the Si vacancy on Hf/Si-terminated FeB-type HfSi(001), ideal cut, lowest-energy termination | DFT-r2SCAN (remark: not checked against measurements; uses lower magnetic states in which it wasn't relaxed; this ideal face wouldn't be stable in equilibrium) | Vineyard attempt frequency across [010] 150 THz | magnitude of the imaginary mode frequency at the saddle point for the hop across [010] 4.4 THz
the Al vacancy on Al/Ni-terminated D513 Ni2Al3(01-11), ideal cut, lowest-energy termination | DFT-r2SCAN (remark: not checked against measurements; its lowest form is Ni vacancy plus Ni on Al's site; a lower form of the defect may exist; this ideal face wouldn't be stable in equilibrium) | Vineyard pre-exponential factor of the jump rate along [100] 5.9 THz | size of the imaginary frequency along the reaction coordinate at the transition state, migration along [100] 1.7 THz
Al-site vacancy at the Al/Hf-terminated surface of the CrB-type HfAl(001) slab, ideal cut | DFT-r2SCAN (remark: not checked against measurements; this ideal face wouldn't be stable in equilibrium) | Vineyard pre-exponential factor of the jump rate along [100] 18 THz | size of the imaginary frequency along the reaction coordinate at the transition state, migration along [100] 2.5 THz
single silicon atom adsorbed on the Hf/Si-terminated (101) face of Hf₂Si in the CuAl₂ structure, ideal cut, lowest-energy termination | DFT-r2SCAN (remark: not checked against measurements; may include the magnetism of the slab's underside; this ideal face wouldn't be stable in equilibrium) | Vineyard attempt frequency across [1̄1̄1] 100 THz | magnitude of the imaginary mode frequency at the saddle point for the hop across [1̄1̄1] 4.4 THz
Lu-site vacancy at the Lu/Si-terminated surface of the CrB-type LuSi(001) slab, ideal cut | DFT-r2SCAN (remark: not checked against measurements; a lower path may exist; this ideal face wouldn't be stable in equilibrium) | Vineyard attempt frequency across [100] 11 THz | magnitude of the imaginary mode frequency at the saddle point for the hop across [100] 1.2 THz
Al vacancy on Al-terminated D023 Al3Zr(110), ideal cut, lowest-energy termination | DFT-r2SCAN (remark: not checked against measurements) | Vineyard pre-exponential factor of the jump rate along [1̄10] 12 THz | size of the imaginary frequency along the reaction coordinate at the transition state, migration along [1̄10] 2.1 THz
the Lu adatom on Al/Lu-terminated L12 Al3Lu(100), ideal cut, lowest-energy termination | DFT-r2SCAN (remark: not checked against measurements; uses lower magnetic states in which it wasn't relaxed) | Vineyard attempt frequency ν* 0.46 THz | magnitude of the imaginary frequency along the reaction coordinate at the barrier top 0.8 THz
Zr vacancy on the Al/Zr-terminated (001) surface of CrB-type ZrAl, ideal cut | DFT-r2SCAN (remark: not checked against measurements; its lowest form is Al vacancy plus Al on Zr's site; may include the magnetism of the slab's underside; uses lower magnetic states in which it wasn't relaxed; this ideal face wouldn't be stable in equilibrium) | Vineyard pre-exponential factor of the jump rate along [100] 89 THz | size of the imaginary frequency along the reaction coordinate at the transition state, migration along [100] 2.3 THz
Mo vacancy on Al/Mo-terminated A15 Mo3Al(100), ideal cut, lowest-energy termination | DFT-r2SCAN (remark: not checked against measurements; a lower path may exist; may include the magnetism of the slab's underside; uses lower magnetic states in which it wasn't relaxed; this ideal face wouldn't be stable in equilibrium) | Vineyard attempt frequency (along the faster of two perpendicular surface axes) 84 THz | magnitude of the saddle's imaginary frequency (along the faster of two perpendicular surface axes) 2.7 THz
the Al adatom on Al-terminated D022 Al3Nb(110), ideal cut, lowest-energy termination | DFT-r2SCAN (remark: not checked against measurements) | Vineyard pre-exponential factor of the jump rate along [1̄10] 25 THz | size of the imaginary frequency along the reaction coordinate at the transition state, migration along [1̄10] 3.1 THz
Si adatom on the Si-terminated (021) surface of C49 ZrSi₂, ideal cut | DFT-r2SCAN (remark: not checked against measurements; a lower path may exist; another, rearranged cut of this plane is lower; this ideal face wouldn't be stable in equilibrium) | Vineyard attempt frequency across [100] 31 THz | magnitude of the imaginary mode frequency at the saddle point for the hop across [100] 3.2 THz
silicon vacancy on the (100)-oriented surface of B20-structured RhSi terminated by both Rh and Si atoms, ideal cut, lowest-energy termination | DFT-r2SCAN (remark: not checked against measurements) | Vineyard attempt frequency (along the slower of two perpendicular surface axes) 54 THz | magnitude of the saddle's imaginary frequency (along the slower of two perpendicular surface axes) 2.4 THz
Al4Ca (I4/mmm), Al-Ca divacancy | DFT-r2SCAN (remark: not checked against measurements; a lower path may exist; an unusually small prefactor, for which the harmonic approximation is untested) | Vineyard attempt frequency in the basal plane 0.055 THz
Al vacancy on Al/Ta-terminated D022 Al3Ta(112), ideal cut | DFT-r2SCAN (remark: not checked against measurements; its lowest form is Ta vacancy plus Ta on Al's site) | Vineyard pre-exponential factor of the jump rate along [111̄] 13 THz | size of the imaginary frequency along the reaction coordinate at the transition state, migration along [111̄] 4.1 THz
Al vacancy on Al-terminated D513 Cu2Al3(0001), top atoms shifted to the lowest form found in the cut's own cell | DFT-r2SCAN (remark: not checked against measurements; this form of the face wouldn't be stable in equilibrium) | Vineyard attempt frequency ν* 88 THz | magnitude of the imaginary frequency along the reaction coordinate at the barrier top 1.9 THz
vacant Pt site on the Pt-terminated (101) facet of Pt₂Si in the I4/mmm structure, ideal cut, lowest-energy termination | DFT-r2SCAN (remark: not checked against measurements; this ideal face wouldn't be stable in equilibrium) | Vineyard attempt frequency across [010] 82 THz | magnitude of the imaginary mode frequency at the saddle point for the hop across [010] 1.1 THz
the Sc adatom on Al-terminated L12 Al3Sc(110), ideal cut, lowest-energy termination | DFT-r2SCAN (remark: not checked against measurements; its lowest form is Sc on Al's site plus Al adatom; uses lower magnetic states in which it wasn't relaxed) | Vineyard pre-exponential factor of the jump rate along [001] 28 THz | size of the imaginary frequency along the reaction coordinate at the transition state, migration along [001] 2.8 THz
the Au adatom on Au-terminated fluorite AuAl2(100), ideal cut, lowest-energy termination | DFT-r2SCAN (remark: not checked against measurements; its lowest form is Al vacancy plus Al adatom plus Au adatom; this ideal face wouldn't be stable in equilibrium) | Vineyard attempt frequency ν* 0.43 THz | magnitude of the imaginary frequency along the reaction coordinate at the barrier top 0.6 THz
Li vacancy on Li-terminated L12 Al3Li(100), top atoms shifted to the lowest form found in the cut's own cell | DFT-r2SCAN (remark: not checked against measurements; its lowest form is Al vacancy plus Al on Li's site; this form of the face wouldn't be stable in equilibrium) | Vineyard attempt frequency ν* 62 THz | magnitude of the imaginary frequency along the reaction coordinate at the barrier top 2.6 THz
the Si vacancy on Si-terminated fluorite NiSi2(311), ideal cut, lowest-energy termination | DFT-r2SCAN (remark: not checked against measurements; a lower form of the defect may exist; this ideal face wouldn't be stable in equilibrium) | Vineyard attempt frequency across [01̄1] 24 THz | magnitude of the imaginary mode frequency at the saddle point for the hop across [01̄1] 4.1 THz
the Sc adatom on Al/Sc-terminated C15 Al2Sc(110), ideal cut, lowest-energy termination | DFT-r2SCAN (remark: not checked against measurements; its lowest form is Sc on Al's site plus Al adatom; a lower path may exist; no saddle was resolved above the path's highest minimum; the saddle point is unconfirmed; uses lower magnetic states in which it wasn't relaxed; this ideal face wouldn't be stable in equilibrium) | Vineyard attempt frequency across [1̄10] 41 THz | magnitude of the imaginary mode frequency at the saddle point for the hop across [1̄10] 2.9 THz
Pd₂Si (No. 189), Pd vacancy defect (Vac_Pd) | DFT-r2SCAN (remark: not checked against measurements; the vibrations may not be converged with the k-points; the crystal distorts easily, so it may depend on the cell; may be far off, as the crystal is nearly unstable; an unusually small prefactor, for which the harmonic approximation is untested) | Vineyard attempt frequency in the basal plane 0.00024 THz
Al-site vacancy at the Al/Rh-terminated surface of the CsCl-type RhAl(211) slab, ideal cut | DFT-r2SCAN (remark: not checked against measurements; this ideal face wouldn't be stable in equilibrium) | Vineyard pre-exponential factor of the jump rate along [011̄] 19 THz | size of the imaginary frequency along the reaction coordinate at the transition state, migration along [011̄] 4.2 THz
the Al adatom on Al/Ni-terminated CsCl-type NiAl(211), ideal cut | DFT-r2SCAN (remark: not checked against measurements) | Vineyard pre-exponential factor of the jump rate along [011̄] 17 THz | size of the imaginary frequency along the reaction coordinate at the transition state, migration along [011̄] 1.3 THz